compound & space group & system & theory & remark & result \\
\hline
SiH2Cl2 adsorbed on hydroxylated α-Al2O3(0001), with 5.1 terminal OH and 5.1 bridging OH per nm² & - & coverage 0.73 per nm², intact & r2SCAN+rVV10 & at best metastable, as a reacted form is lower in r2SCAN+rVV10 & substrate deformation energy E_def,sub 0.78 eV; energy cost of distorting the adsorbate from its free geometry to its adsorbed geometry 2.28 eV; adsorbate-surface interaction energy E_int at the adsorbed geometry -3.67 eV; nonlocal dispersion contribution to the adsorption energy -0.38 eV; ΔZPE_ads 0.04 eV; highest harmonic wavenumber of the adsorbate 2326 cm-1 \\
AlTi2C & P63/mmc, No. 194 & migration of the He interstitial, at the highest-energy saddle point for 3D diffusion, He coordinated by 2 Ti and 2 C & r2SCAN & - & closest He-Ti contact 1.64 Å; closest He-C contact 1.76 Å; He offset from the nearest ideal Ti position 1.45 Å; helium hopping distance 6.86 Å \\
bare SrO-terminated tetragonal SrTiO3(001) & - & etch step ClF3(g) → ClF2 (on 3 Sr) + F (on 2 Sr) (ClF3 breaking its Cl-F bond), 1.21 nm^2 surface supercell & RPBE//r2SCAN+rVV10 & not checked against measurements & reaction energy relative to the separated reactants -3.39 eV \\
dissociation of adsorbed BH3 into adsorbed BH2 and H on Mo(110) with 2.3 preadsorbed Cp ligands per nm² & - & cell cross-section 1.75 nm^2 & RPBE//rev-vdW-DF2 & the barrier may be too high, as the path starts above the reactants' lowest state; any barrier to entering the layer is left out & E_a,app (from the gas-phase reactant) -1.87 eV \\
gallium monoarsenide & - & interstitial Sb atom, lowest-energy structure on the migration pathway & PBEsol & a rival form or path lies close; the same calculation in r2SCAN missed its lab check & relaxation volume (charge state +1, electron reservoir at the VBM) 38.5 Å3; defect relaxation volume in charge state +1 at E_F = E_CBM 55.6 Å3 \\
H-covered Si(001)-2×1, strained by +3.0% in its plane & - & reaction BH3(g) + H* → BH2* + H2(g) (exchange with a surface group; the two bonds swap partners) at a surface Si atom, 2.51 nm² cell & ωB97M-V//r2SCAN+rVV10 with a CCSD(T) cluster correction & not checked against measurements; a higher saddle may lie on the way; the saddle covers only a later part of the step; the saddle covers only part of the step & activation energy of the reverse reaction starting from the adsorbed products 0.02 eV \\
Zr on S's site in free-standing monolayer 2H-WS2 & - & - & dielectric-dependent range-separated hybrid r2SCAN & such values missed their lab check & transition level ε(+/0) measured from the VBM 0.60 eV; donor ionization energy (+/0) 2.33 eV; (+1/0) charge transition level relative to the vacuum level -5.83 eV; acceptor ionization energy (0/−) 2.96 eV; transition level ε(0/−) measured down from the CBM -0.04 eV; (0/-1) charge transition level relative to the vacuum level -3.47 eV \\
H atom transfer from adsorbed Ti(CH3)Cl3 to the Al-terminated Al3Ti(110) surface, leaving Ti(CH2)Cl3* & - & - & RPBE//rev-vdW-DF2 & this method puts whole depositions too far uphill & ΔE_r (each adsorbed species calculated separately) 0.57 eV \\